According to vdW-DF3-opt2, the (100) surface of Ga2Y2Mg (space group P4/mbm) (7.3 Å film) (remark: doubtful: it includes the strain energy of another functional's geometry) has a surface energy of 1.5 J/m². According to MS-B86bl, the (100) surface of NiPtCoFe (space group I-4m2) (7.3 Å film) (remark: doubtful: it includes the strain energy of another functional's geometry) has a surface energy of 2.3 J/m².